{"compound": "LaYAl2O6", "space_group": "I-42m", "system": "+3% biaxial strain in the (001) plane", "method": "PBE", "lattice constant a [Å]": 5.477, "lattice constant c [Å]": 7.445, "density [g/cm³]": 5.618, "mean distance to the nearest neighbour [Å]": 2.019, "shortest distance from Y to its first shell of neighbours [Å]": 2.348, "longest distance from Y to its first shell of neighbours [Å]": 2.348}
{"compound": "tetragonal Ge1 Lu1 Nb1 O8 Si1", "space_group": "No. 119", "system": "2 GPa", "method": "PBE", "lattice constant a [Å]": 6.714, "lattice constant c [Å]": 6.110, "density [g/cm³]": 5.987, "mean distance to the nearest neighbour [Å]": 1.771, "shortest distance from Si to its first shell of neighbours [Å]": 1.638, "longest distance from Si to its first shell of neighbours [Å]": 1.638}
{"compound": "rhombohedral Cl1 Mg2 P1", "space_group": "No. 160", "system": "-2.4% biaxial strain parallel to (0001)", "method": "PBE", "lattice constant a [Å]": 4.149, "lattice constant c [Å]": 20.48, "density [g/cm³]": 1.877, "mean distance to the nearest neighbour [Å]": 2.450, "shortest distance from P to its first shell of neighbours [Å]": 2.375, "longest distance from P to its first shell of neighbours [Å]": 2.419}
{"compound": "orthorhombic Al8 Co4 Ni1 Pt2 Ti1", "space_group": "No. 44", "system": "+3% biaxial strain parallel to (001)", "method": "PBE", "lattice constant a [Å]": 6.758, "lattice constant b [Å]": 8.214, "lattice constant c [Å]": 7.805, "density [g/cm³]": 7.269, "mean distance to the nearest neighbour [Å]": 2.513, "shortest distance from Ni to its first shell of neighbours [Å]": 2.414}
{"compound": "BiSb3Se3Te3", "system": "sheet", "method": "PBEsol", "lattice constant a [Å]": 4.146, "lattice constant b [Å]": 7.182, "mean distance to the nearest neighbour [Å]": 2.858, "height between the outermost atoms [Å]": 7.349, "shortest distance from Se to its first shell of neighbours [Å]": 2.707, "longest distance from Se to its first shell of neighbours [Å]": 2.885}
{"compound": "orthorhombic neodymium chromium boride (NdCrB4)", "space_group": "No. 55", "method": "PBE", "lattice constant a [Å]": 6.041, "lattice constant b [Å]": 11.68, "lattice constant c [Å]": 3.546}
{"compound": "tetragonal potassium sodium chromium oxide (KNa2CrO3)", "space_group": "No. 136", "method": "PBE+U", "lattice constant a [Å]": 9.822, "lattice constant c [Å]": 4.770}
{"compound": "MnBi", "space_group": "P63/mmc", "system": "-2.25% biaxial strain in the (11-20) plane", "method": "LDA", "lattice constant a [Å]": 4.084, "lattice constant c [Å]": 5.379, "density [g/cm³]": 11.06, "mean distance to the nearest neighbour [Å]": 2.706, "shortest distance from Mn to its first shell of neighbours [Å]": 2.689, "longest distance from Mn to its first shell of neighbours [Å]": 2.742, "experiment": "unstrained MnBi (NiAs type, P63/mmc): a = 4.26, c = 6.08 Å, density 9040 kg/m³"}
{"compound": "orthorhombic calcium manganese tin oxide (CaMnSnO4)", "space_group": "No. 74", "method": "PBE", "lattice constant a [Å]": 6.459, "lattice constant b [Å]": 6.495, "lattice constant c [Å]": 9.401, "density [g/cm³]": 4.678, "mean distance to the nearest neighbour [Å]": 2.136, "shortest distance from Mn to its first shell of neighbours [Å]": 2.191}
{"compound": "rhombohedral Mo-Co-Ni compound Mo4CoNi", "space_group": "No. 166", "method": "PBE", "lattice constant a [Å]": 4.341, "lattice constant c [Å]": 17.17, "density [g/cm³]": 8.914, "mean distance to the nearest neighbour [Å]": 2.346, "shortest distance from Mo to its first shell of neighbours [Å]": 2.320, "longest distance from Mo to its first shell of neighbours [Å]": 2.731}
{"compound": "Nb4TiN5", "space_group": "I4/mmm", "method": "r²SCAN", "lattice constant a [Å]": 3.080, "lattice constant c [Å]": 22.16, "density [g/cm³]": 7.735, "mean distance to the nearest neighbour [Å]": 2.149, "shortest distance from N to its first shell of neighbours [Å]": 2.048, "longest distance from N to its first shell of neighbours [Å]": 2.285}
{"compound": "hexagonal tantalum niobium nitride (TaNbN2)", "space_group": "No. 187", "method": "PBE", "lattice constant a [Å]": 2.976, "lattice constant c [Å]": 5.598, "density [g/cm³]": 11.67, "mean distance to the nearest neighbour [Å]": 2.213, "shortest distance from N to its first shell of neighbours [Å]": 2.211, "longest distance from N to its first shell of neighbours [Å]": 2.222}